First-principles data

* ZnS (wurtzite), Cd content 16.7% of cation sites, stress-free, Zn40Cd8S48 SQS supercell, one configuration: r2SCAN+rVV10 mean Born effective charge of Zn, ⊥ c 1.95 e, mean BEC of Zn along c 2.04 e, mean Born effective charge of Cd, ⊥ c 2.05 e, mean BEC of Cd along c 2.15 e, mean Born effective charge of S, ⊥ c -1.96 e, mean BEC of S along c -2.06 e
* ZnS (wurtzite), Ca content 33.3% of cation sites, stress-free, Zn32Ca16S48 SQS supercell, one configuration: r2SCAN+rVV10 mean Born effective charge of Zn, ⊥ c 1.97 e, mean BEC of Zn along c 1.99 e, mean Born effective charge of Ca, ⊥ c 2.18 e, mean BEC of Ca along c 2.40 e, mean Born effective charge of S, ⊥ c -2.04 e, mean BEC of S along c -2.13 e
* ZnO (wurtzite), Cd content 25% of cation sites, (0001) film, biaxial strain ε = -3%, one quasi-random cation arrangement in a Zn36Cd12O48 cell: r2SCAN+rVV10 mean Born effective charge of Zn, ⊥ c 2.10 e, mean BEC of Zn along c 2.23 e, mean Born effective charge of Cd, ⊥ c 2.19 e, mean BEC of Cd along c 2.34 e, mean Born effective charge of O, ⊥ c -2.12 e, mean BEC of O along c -2.26 e
* wurtzite ZnS with Cd on 50% of the cation sites, stress-free, one quasi-random Zn24Cd24S48 cell: r2SCAN+rVV10 mean Born effective charge of Zn, ⊥ c 1.99 e, mean BEC of Zn along c 2.08 e, mean Born effective charge of Cd, ⊥ c 2.09 e, mean BEC of Cd along c 2.18 e, mean Born effective charge of S, ⊥ c -2.04 e, mean BEC of S along c -2.13 e